DFT results

r2SCAN predicts that YU2S2 (space group R-3m) has a shear modulus of 92 GPa and a Young's modulus of 223 GPa. r2SCAN gives EuCuBi (space group P63/mmc) a shear modulus of 31.4 GPa and a Young's modulus of 77 GPa. r2SCAN predicts that ScCr2B4 (space group Immm) (non-spin-polarized) has a shear modulus of 216 GPa and a Young's modulus of 505 GPa. r2SCAN+rVV10 gives UO3 (space group P-1) a shear modulus of 42.2 GPa and a Young's modulus of 104 GPa.